Computed values

| formula | system | functional | remark | result |
|---|---|---|---|---|
| clean W(110) | reaction Ru(EtCp)2 → C14H17Ru* + H* (by C-H scission; Ru(EtCp)2 = bis(ethylcyclopentadienyl)ruthenium) at a full inhibitor layer of butanethiol (bound by BuSH → C4H9* + S* + ½ H2; 2.7 per nm²), less one molecule per cell,, in-plane cell area 1.48 nm², pressure of the gas 10 Pa | transition-state theory on optB88-vdW//r²SCAN+rVV10 | not checked against measurements; a spectator ligand has slipped on or left its metal; no path to this product was searched; with estimated vibrations | log10 of the reverse rate constant in s⁻¹ (250 °C) -0.4 |
| a-HfO2 with a surface OH coverage of 6.7 per nm² | reaction O-H* + Hf(MeCp)2Me(OMe) → O-Hf(MeCp)2Me* + MeOH (Hf(MeCp)2Me(OMe) = methoxo(methyl)bis(methylcyclopentadienyl)hafnium) at a full inhibitor layer of bis(dimethylamino)dimethylsilane (bound by SiMe2(NMe2)2 + H* → SiC4H12N* + C2H7N; 1.7 per nm²), in-plane cell area 1.19 nm², pressure of the gas 10 Pa | transition-state theory on ωB97M-V//r²SCAN+rVV10 | not checked against measurements; a product has no bond to the surface, and might desorb; a surface atom is drawn up, over an unknown barrier; from a constrained structure, not a true saddle; one patch of a glass that a learned potential made; with estimated vibrations | log10 of the reverse rate constant in s⁻¹ (250 °C) 7.9 |
| clean Cu(111) | reaction RuO4 → RuO3* + O* at a full inhibitor layer of butylphosphonic acid (bound by BuPO3H2 → PC4H10O3* + ½ H2; 5.4 per nm²), less one molecule per cell,, in-plane cell area 1.48 nm², pressure of the gas 10 Pa | transition-state theory on optB88-vdW//r²SCAN+rVV10 | not checked against measurements; from a constrained structure, not a true saddle; the inhibitors move aside, over an unknown barrier; the reference layer relaxed to a lower form; the top may be a constrained point on the way into the layer; with estimated vibrations | log10 of the reverse rate constant in s⁻¹ (250 °C) 6.2 |
| bare Mo(110) | reaction Ru(tmm)(CO)3 → Ru(tmm)(CO)2* + CO* (Ru(tmm)(CO)3 = tricarbonyl(trimethylenemethane)ruthenium) at a full inhibitor layer of butanal (bound by butanal → C4H7O* + ½ H2; 5.9 per nm²), less one molecule per cell,, 1.54 nm² cell, gas at 10 Pa | transition-state theory on rev-vdW-DF2//r²SCAN+rVV10 | not checked against measurements; a spectator ligand has slipped on or left its metal; from a constrained structure, not a true saddle; the inhibitors move aside, over an unknown barrier; the top may be a constrained point on the way into the layer; with estimated vibrations | log10 of the reverse rate constant in s⁻¹ (250 °C) -2.5 |
| clean Ru(0001) | reaction Ru(EtCp)(dmpd) → C14H19Ru* + H* (by C-H scission; Ru(EtCp)(dmpd) = (2,4-dimethylpentadienyl)(ethylcyclopentadienyl)ruthenium) at a full inhibitor layer of acetic acid (bound by AcOH → C2H3O2* + ½ H2; 7.6 per nm²), less one molecule per cell,, in-plane cell area 1.57 nm², pressure of the gas 10 Pa | transition-state theory on rev-vdW-DF2//r²SCAN+rVV10 | not checked against measurements; a product has no bond to the surface, and might desorb; with estimated vibrations | log10 of the reverse rate constant in s⁻¹ (250 °C) 6.9 |
| amorphous SiO2 with 4.1 OH per nm² | reaction O-H* + HfCp(NMe2)3 → O-Hf(C5H5)(NMe2)2* + HNMe2 (HfCp(NMe2)3 = (cyclopentadienyl)tris(dimethylamido)hafnium), 1.45 nm² cell, gas at 10 Pa | transition-state theory on r²SCAN+rVV10 | this method missed its lab check on sticking probabilities; one patch of a glass that a learned potential made; the slab has a lower form | log10 of the reverse rate constant in s⁻¹ (250 °C) 8.7; log10 of the reaction probability per collision (250 °C) 0.0 |
| pristine TiN(100) | reaction Ru(dmbd)(CO)3 → Ru(CO)3* + dmbd* (Ru(dmbd)(CO)3 = tricarbonyl(2,3-dimethylbutadiene)ruthenium) at a full inhibitor layer of trimethoxy(propyl)silane (bound by Si(nPr)(OMe)3 → SiC5H13O2* + CH3O*; 1.7 per nm²), less one molecule per cell,, in-plane cell area 1.78 nm², pressure of the gas 10 Pa | transition-state theory on optB88-vdW//r²SCAN+rVV10 | not checked against measurements; an unconfirmed saddle; its electronic state is in doubt; with estimated vibrations | log10 of the reverse rate constant in s⁻¹ (250 °C) -3.4 |
| model Ru native oxide: disordered RuO2 overlayer on Ru(0001), 3.8 OH per nm² | reaction O-H* + Ru(tmm)(CO)3 → O-Ru(CO)3(tmm·H)* (Ru(tmm)(CO)3 = tricarbonyl(trimethylenemethane)ruthenium) at a full inhibitor layer of bis(dimethylamino)dimethylsilane (bound by SiMe2(NMe2)2 + H* → SiC4H12N* + C2H7N; 1.9 per nm²), in-plane cell area 1.57 nm², pressure of the gas 10 Pa | transition-state theory on r²SCAN+rVV10 | not checked against measurements; from a constrained structure, not a true saddle; one patch of a glass that a learned potential made; other bonds change too; the true top may be higher; with estimated vibrations | log10 of the reverse rate constant in s⁻¹ (250 °C) 8.3 |